First-principles data

MoPd23Sr8O32 (100) in I-4m2 | r2SCAN | work function: 3.3 eV
niobium iron antimonide (110) in F-43m | HSE06, as a correction to r2SCAN+rVV10 | HSE06 ionization potential: 4.38 eV | electron affinity χ calculated with HSE06: 3.12 eV
boron carbide in Cm, H_i defect | the study of a defect (r2SCAN, against HSE06's band edges) | E_f(defect) at EF = (EV + EC)/2 for the most favorable chemical potentials: 2.42 eV
PtIr16Hf15La8 in P-4m2 | r2SCAN | volume: 22 Å3/atom